Crystal  Symmetry  Functional  Result
CsHf9In2Bi3  P-3m1, #164  r2SCAN+rVV10  bulk modulus 51 GPa
Ra2InNbO6  Fm-3m  r²SCAN  volume 14.8 Å³ per atom